First-principles data

## Zn2Ag2Sr3P4 (P-3m1), (10-10) plane strained biaxially by -2.4%
r2SCAN results
density of electronic states g(E) within roughly 0.4 eV on either side of the Fermi level: 0.056 states/eV per atom
energy difference ΔE with respect to the unstrained lattice: 11.07 meV atom⁻¹
average in-plane stress (tensile positive): -3.353 GPa

## Ga2Pd4CdMg (P4/mmm)
PBEsol results
remark: without LO-TO splitting
highest-frequency Γ mode without LO–TO splitting: 289 1/cm

## rutile WO2
r²SCAN+D3(BJ) results
remark: doubtful
density of electronic states g(E) within roughly 0.2 eV on either side of the Fermi level: 0.290 states/eV per atom
E − E(R3m): 28.40 meV atom⁻¹

## Y6C2N (C2/m), +1.5% biaxial strain in the (010) plane
PBEsol results
density of electronic states g(E) within roughly 0.2 eV on either side of the Fermi level: 0.914 states/eV per atom
energy difference ΔE with respect to the unstrained lattice: 4.266 meV atom⁻¹
average in-plane stress (tensile positive): 2.077 GPa